First-principles data

At the TASK level, a Zn vacancy with added H near the interface of amorphous Al2O3 on ZnO(11-20) (depth in ZnO = 2.3 Å, relative to interface 1) (remark: one site in one model; shallow levels aren't counted) shows a stable charge with the Fermi level at the VBM of ZnO of 0.00 e and a stable charge with the Fermi level at the CBM of ZnO of -1 e.